TaSiC<sub>2</sub> in R3m, ε_[1-100] = -2.4%, uniaxial
functional: r2SCAN
average DOS within approximately ±0.2 eV of the Fermi level: 0.373 states/eV per atom
Fermi velocity averaged over the Fermi surface: 3.670 10⁵ m/s
E(ε) − E(0): 8.216 meV per atom
uniaxial stress (tension positive): -8.795 GPa

TiSi<sub>2</sub>C<sub>2</sub>Sn in P3m1, 8 GPa
functional: rSCAN
average DOS within approximately ±0.2 eV of the Fermi level: 0.336 states/eV per atom
largest on-site spin moment: 0.247 Bohr magnetons

CuInO<sub>2</sub> in P3m1, ε_[0001] = +2%, uniaxial
functional: PBE+D3(BJ)
average DOS within approximately ±0.2 eV of the Fermi level: 0.451 states/eV per atom
Fermi velocity averaged over the Fermi surface: 1.817 10⁵ m/s
E(ε) − E(0): 1.274 meV per atom
uniaxial stress (tension positive): 1.371 GPa

NbCu in R-3m
functional: PBE
average DOS within approximately ±0.2 eV of the Fermi level: 0.887 states/eV per atom
Fermi velocity averaged over the Fermi surface: 5.263 10⁵ m/s

K2PdH4 in I4/mmm
functional: r2SCAN
average DOS within approximately ±0.2 eV of the Fermi level: 0.167 states/eV per atom

Zr<sub>2</sub>HfC<sub>3</sub> in P-3m1, keeping the Zr<sub>2</sub>TiC<sub>3</sub> lattice
functional: LDA
average DOS within approximately ±0.2 eV of the Fermi level: 0.144 states/eV per atom

Ge<sub>2</sub>InGaTe<sub>5</sub> in P3m1
functional: rev-vdW-DF2
average DOS within approximately ±0.2 eV of the Fermi level: 0.360 states/eV per atom

TaNbCN in Cm, +2.4% [100] uniaxial strain, lateral dimensions fixed
functional: optB88-vdW
average DOS within approximately ±0.2 eV of the Fermi level: 0.542 states/eV per atom
Fermi velocity averaged over the Fermi surface: 3.243 10⁵ m/s
E(ε) − E(0): 10.60 meV per atom
uniaxial stress (tension positive): 12.08 GPa